First-principles data

According to DFT (r2SCAN), Hg<sub>3</sub>S<sub>3</sub>TeZn [Pmn2<sub>1</sub>] has a formation enthalpy of -0.4 eV per atom. At the hybrid DFT (HSE06) level, Ta4Rh3Au5 [Cm] shows a theoretical E<sub>g</sub> of 0.0 eV. At the LDA (VWN) level, FeGeRhRu [F-43m] shows a net spin moment of 1.0 μB per atom. According to DFT-PBEsol, CdZn2SeTeS [Cm] has a K<sub>0</sub> of 57 GPa. At the optB88-vdW level, LaScSe<sub>3</sub> [Pnma] shows a theoretical E<sub>g</sub> (direct) of 1.272 eV. According to DFT (r2SCAN), F<sub>6</sub>InY [Fm-3m] has a CBM effective mass of 0.67 m0. At the MACE-MPA-0 (machine-learned potential) level, Cr<sub>2</sub>V [Fd-3m] shows a highest Γ-point phonon frequency of the simulation cell of 311.3 cm⁻¹. At the DFT (r2SCAN) level, inverse Heusler CoFe<sub>2</sub>Ga shows a density of 8.502 g/cm³, a mean distance to the closest neighbouring atom of 2.480 Å, an a of 5.726 Å and an average Ga-site bond length (8 nearest neighbors) of 2.480 Å. According to PET-MAD-S 1.6 (machine-learned potential), AgRbTe [P-6m2] has a Voigt–Reuss–Hill shear modulus of 14.37 GPa, an isotropic Young's modulus in the Voigt–Reuss–Hill (VRH) scheme of 36.62 GPa, a C<sub>11</sub> of 66.94 GPa, a C<sub>12</sub> of 31.00 GPa, a C<sub>13</sub> of 10.42 GPa and a C<sub>33</sub> of 31.71 GPa. According to DFT-PBEsol, RuW [Pmma] has a softest optical mode frequency at q = 0 (negative if unstable) of 62.55 cm⁻¹. According to PBEsol on HSE06 bands+SOC, Ga2AlN3 [Imm2] (-1% biaxial strain in the (001) plane) has an isotropic average of the electron mobility at T = 300 K of 1194 cm² V⁻¹ s⁻¹, a mean μ<sub>e</sub> in the strained plane at 300 K of 1197 cm² V⁻¹ s⁻¹, an out-of-plane electron mobility at 300 K under in-plane strain of 1189 cm² V⁻¹ s⁻¹, a p-type carrier mobility at 300 K (orientational average) of 82.11 cm² V⁻¹ s⁻¹, a μ<sub>h</sub> (strain-plane average, 300 K) of 91.98 cm² V⁻¹ s⁻¹ and a hole mobility perpendicular to the strained plane at 300 K of 62.37 cm² V⁻¹ s⁻¹. At the DFT (r2SCAN) level, Mg<sub>3</sub>O<sub>4</sub>Zn [Pmmm] (-1.2% isotropic strain within the (001) plane) shows a distance from Mg to its farthest first-shell neighbor of 2.106 Å and a lattice strain perpendicular to the (001) planes of 0.666 %. According to DFT (r2SCAN), IrRu<sub>3</sub> [P6<sub>3</sub>/mmc] has a formation enthalpy of -0.1 eV per atom. At the HSE03 level, omega-zirconium shows a softest optical mode frequency at q = 0 (negative if unstable) of 103.4 cm⁻¹. At the HSE06+D3 level, ITeY [Pmmn] shows a density of 4.850 g/cm³, a mean distance to the closest neighbouring atom of 3.036 Å, an a of 4.332 Å, a b lattice parameter of 6.091 Å, a lattice parameter c of 8.912 Å and an average Te-site bond length (4 nearest neighbors) of 3.061 Å. According to DFT-PBEsol, IrMgNiSc [F-43m] has a formation enthalpy of -0.5 eV per atom. At the DFT (LDA) level, AuBaSiZn<sub>2</sub> [I4mm] shows a formation enthalpy of -0.4 eV per atom. According to rVV10, elemental fluorine [C2/m] (pressurized to 3 GPa) has a theoretical E<sub>g</sub> of 1.7 eV. At the DFT (r2SCAN) level, MgCdHgS3 [Imm2] shows a V/N of 25 Å^3/atom. According to DFT (r2SCAN), Se<sub>3</sub>Ti<sub>2</sub> [R-3c] (+0.5% isotropic strain within the (0001) plane) has a V/N of 21 Å^3/atom. At the DFT (LDA) level, CuSb<sub>3</sub>Zr<sub>2</sub> [P-4m2] shows an electronic DOS in a window of about ±0.2 eV centered on the Fermi energy of 0.584 states/eV per atom. At the mBEEF level, Ag<sub>2</sub>LaMg [R-3m] shows a V/N of 24 Å^3/atom. According to optB86b-vdW, CdF<sub>6</sub>Th [Fm-3m] has a theoretical E<sub>g</sub> (direct) of 6.133 eV. At the DFT (r2SCAN) level, Hf3Rh6Zn2Ga [Immm] shows a softest optical mode frequency at q = 0 (negative if unstable) of 88.70 cm⁻¹. At the RS-DDH level, elpasolite Cl<sub>6</sub>Cs<sub>2</sub>KSc shows a theoretical E<sub>g</sub> of 7.5 eV. At the PET-OMat-S (machine-learned potential) level, Ag<sub>2</sub>B<sub>2</sub>SeTe<sub>3</sub> [C2] (-1.5% isotropic strain within the (001) plane) shows an energy difference ΔE with respect to the unstrained lattice of 2.589 meV atom⁻¹ and an average of the two in-plane principal stresses (tension taken as positive) of -1.183 GPa. According to DFT-PBEsol, F<sub>6</sub>MnTl [R-3] has a Debye temperature Θ<sub>D</sub> from the average sound velocity of 189.0 K. At the SevenNet-0 (machine-learned potential) level, PbTe2 [Pnnm] shows a V/N of 39 Å^3/atom. According to AM05, NbRu3Co2 [P-6m2] has a net spin moment of 0.4 μB per atom. At the mTASK level, InNbO4 [Cmcm] shows a theoretical E<sub>g</sub> of 5.1 eV. At the DFT-PBEsol level, Pb<sub>2</sub>Pd [I4/mcm] (fixed PdIn<sub>2</sub> cell) shows a softest optical mode frequency at q = 0 (negative if unstable) of 69.91 cm⁻¹. At the WC level, GaRh<sub>4</sub>Sc<sub>2</sub>Zn [P4/mmm] shows an electronic DOS in a window of about ±0.2 eV centered on the Fermi energy of 0.328 states/eV per atom.